Computed values

compound	system	method	remark	minimum bond distance r_min(Ti–N) [Å]	largest bond length d(Ti–N) [Å]	bond length between surface Ti and adsorbate S [Å]
clean TiN(100) slab	surface Ti atom (bonded to 5 N, and to S of the adsorbate; level with the adsorbate-free surface's top heavy atom; one of 2 alike) beside reacted SF4 (split into FS (on Ti) and 3 × F (on Ti)), coverage = 0.86/nm2	r²SCAN+rVV10	other products may be lower	2.08	2.15	2.57